DFT results

r2SCAN on PBEsol geometries run on Ta2N [P-3m1], random substitution of tantalum by tungsten, 12.1 per 100 lattice sites, or 18% of the Ta sites finished: approximate relative contribution of nitrogen to the PDOS at E_F = 6 %, approximate relative contribution of tungsten to the PDOS at E_F = 24 %
r2SCAN on PBEsol geometries run on Al3Y [P63/mmc], vacancies created by randomly removing Al atoms, 6.2 per 100 lattice sites, or 8% of the Al sites finished: approximate relative contribution of yttrium to the PDOS at E_F = 64 %, approximate relative contribution of aluminum to the PDOS at E_F = 36 %
r2SCAN on PBEsol geometries run on Al [Fm-3m], randomly placed Pd atoms on Al sites, 2.9 per 100 lattice sites finished: approximate relative contribution of aluminum to the PDOS at E_F = 88 %, approximate relative contribution of palladium to the PDOS at E_F = 12 %
r2SCAN on PBEsol geometries run on NiAl [Pm-3m], random substitution of aluminum by zirconium, 11.8 per 100 lattice sites, or 24% of the Al sites finished: approximate relative contribution of nickel to the PDOS at E_F = 79 %, approximate relative contribution of aluminum to the PDOS at E_F = 5 %, approximate relative contribution of zirconium to the PDOS at E_F = 16 %
r2SCAN on PBEsol geometries run on Cu [Fm-3m], random substitution of copper by magnesium, 5.8 per 100 lattice sites finished: approximate relative contribution of copper to the PDOS at E_F = 98 %, approximate relative contribution of magnesium to the PDOS at E_F = 2 %
r2SCAN on PBEsol geometries run on W [Im-3m], randomly placed Zn atoms on W sites, 12.0 per 100 lattice sites finished: approximate relative contribution of tungsten to the PDOS at E_F = 97 %, approximate relative contribution of zinc to the PDOS at E_F = 3 %
r2SCAN on PBEsol geometries run on Zr4Al3 [P6/mmm], disorder due to antisite defects, long-range order parameter 0.01, where 1 is ordered and 0 random (remark: the lattice partly rebuilt itself on relaxing; a cell changed shape, which a film might not allow) finished: approximate relative contribution of zirconium to the PDOS at E_F = 95 %, approximate relative contribution of aluminum to the PDOS at E_F = 5 %
r2SCAN on PBEsol geometries run on LaSi2 [I41/amd], vacancies created by randomly removing La atoms, 6.2 per 100 lattice sites, or 19% of the La sites (remark: from only two cells) finished: approximate relative contribution of lanthanum to the PDOS at E_F = 53 %, approximate relative contribution of silicon to the PDOS at E_F = 47 %
r2SCAN on PBEsol geometries run on NiSi2 [Fm-3m], randomly placed W atoms on Ni sites, 2.9 per 100 lattice sites, or 9% of the Ni sites finished: approximate relative contribution of nickel to the PDOS at E_F = 57 %, approximate relative contribution of silicon to the PDOS at E_F = 32 %, approximate relative contribution of tungsten to the PDOS at E_F = 11 %
r2SCAN on PBEsol geometries run on Ru [P63/mmc], random substitution of ruthenium by vanadium, 12.0 per 100 lattice sites finished: approximate relative contribution of ruthenium to the PDOS at E_F = 85 %, approximate relative contribution of vanadium to the PDOS at E_F = 15 %
r2SCAN on PBEsol geometries run on NiSi [Pnma], random substitution of nickel by ruthenium, 6.2 per 100 lattice sites, or 12% of the Ni sites (remark: a cell changed shape, which a film might not allow) finished: approximate relative contribution of nickel to the PDOS at E_F = 69 %, approximate relative contribution of silicon to the PDOS at E_F = 16 %, approximate relative contribution of ruthenium to the PDOS at E_F = 14 %
r2SCAN on PBEsol geometries run on Ir [Fm-3m], random substitution of iridium by rhenium, 2.9 per 100 lattice sites finished: approximate relative contribution of iridium to the PDOS at E_F = 98 %, approximate relative contribution of rhenium to the PDOS at E_F = 2 %
r2SCAN on PBEsol geometries run on Ta [Im-3m], random substitution of tantalum by palladium, 12.0 per 100 lattice sites finished: approximate relative contribution of tantalum to the PDOS at E_F = 93 %, approximate relative contribution of palladium to the PDOS at E_F = 7 %